Calculated properties

Fe₂MnSn₃ (space group Cmmm, no. 65), (2 2 1) facet
functional: r²SCAN
work function: 4.24 eV

AsScTe (space group P4/nmm, no. 129), (0 0 1) facet
functional: r²SCAN+rVV10
work function: 5.87 eV

Co₂Ga₃Sr (space group P6/mmm, no. 191), (112̄1) facet
functional: r²SCAN
work function: 3.32 eV

CoGa₈Sc₂ (space group P4/mmm, no. 123), (1 1 3) facet, no spin
functional: r²SCAN
work function: 4.42 eV

Be₂Ni₃Si (space group P3̄m1, no. 164), (112̄0) facet, no spin
functional: PBEsol
work function: 5.16 eV

SnTl₃Zr₁₂ (space group Pmmm, no. 47), (2 1 2) facet
functional: r²SCAN
work function: 3.64 eV

Ga₄Ni₃Rh (space group P4/mmm, no. 123), (1 0 4) facet, no spin
functional: r²SCAN
work function: 4.86 eV

Ga₃Nb₅ (space group I4/mcm, no. 140), (1 0 1) facet
functional: r²SCAN
work function: 4.03 eV

β-BW, (1 1 1) facet
functional: r²SCAN+rVV10
work function: 4.86 eV

MoTa (space group Cmmm, no. 65), (0 1 0) facet
functional: r²SCAN
work function: 4.76 eV

Ba₂CuSn₃ (space group Fmmm, no. 69), (1 1 0) facet
functional: r²SCAN
work function: 3.35 eV

Ag₅Au₄Zn₂ (space group P2/m, no. 10), (1 0 2̄) facet
functional: r²SCAN
work function: 4.32 eV